When the (001) surface of rutile VO2 (P42/mnm) (7.0 Å film) is calculated with GGA-PBEsol, the mean distance to the nearest neighbour is 1.820 Å, the distance between the film's outermost nuclei is 5.594 Å and the shortest distance between two atoms is 1.758 Å.

When Mg₄Cd₃O₇ (C2/m) is calculated with GGA-PBE, the formation energy is -1.89 eV/atom.